Simulation summary

Fe2Si in P-3m1, -0.5% biaxial strain in the (0001) plane by PBEsol+SOC -> N(E) within ~0.2 eV of E_F 0.584 states/eV per atom, maximum spin magnetic moment on a single atom 2.510 Bohr magnetons, largest orbital moment magnitude on any atom 0.044 Bohr magnetons
LiVPd2 in P4/mmm, No. 123 by optB86b-vdW -> N(E) within ~0.2 eV of E_F 0.833 states/eV per atom, Fermi velocity averaged over the Fermi surface 3.582 10⁵ m/s
BaPtBiO6 in P312, No. 149, under uniaxial strain of +1% in the [11-20] direction, other dimensions fixed by AM05 -> N(E) within ~0.2 eV of E_F 0.870 states/eV per atom
CaZnGa2Al in I-4m2, No. 119, (001)-plane biaxial strain: +1.5% by DFT (r2SCAN) -> N(E) within ~0.2 eV of E_F 0.208 states/eV per atom, strain energy 3.773 meV atom⁻¹, mean in-plane stress (negative in compression) 2.039 GPa
TaCuCo4 in F-43m, No. 216 by hybrid DFT (HSE06) -> N(E) within ~0.2 eV of E_F 0.408 states/eV per atom, spin polarization near the Fermi level -34.24 %, maximum spin magnetic moment on a single atom 1.951 Bohr magnetons
CaCuB in P-6m2 by hybrid DFT (HSE06) -> N(E) within ~0.2 eV of E_F 0.543 states/eV per atom
BaNiSn3 in I4mm, No. 107 by LDA (VWN) -> N(E) within ~0.2 eV of E_F 0.378 states/eV per atom
hexagonal Sb2Te in P-3m1, No. 164, under uniaxial strain of +1.6% in the [1-100] direction, other dimensions fixed by DFT (LDA) -> N(E) within ~0.2 eV of E_F 0.084 states/eV per atom, strain energy 2.109 meV atom⁻¹, uniaxial stress (+ tensile, − compressive) 1.411 GPa
Ba2Zn2SiGe in P-6m2, on the lattice of Ba2Zn2SiSn by mBEEF -> N(E) within ~0.2 eV of E_F 0.194 states/eV per atom
SnSTe in P63mc by HSEsol -> N(E) within ~0.2 eV of E_F 0.200 states/eV per atom
Ti4ZnInN2 in P-6m2, No. 187, uniaxial strain ∥ [1-100]: -3% by BLYP -> N(E) within ~0.2 eV of E_F 0.505 states/eV per atom
hcp Ca by hybrid DFT (HSE06) (remark: doubtful) -> N(E) within ~0.2 eV of E_F 0.883 states/eV per atom